Computed values

Calculations on MgZn₂HgSe₂Te₂ (Pm) with B1WC yield a mixing energy relative to Zn₃HgSe₂Te₂ and Mg₃HgSe₂Te₂ in the Amm2 structure of 8.998 meV per atom.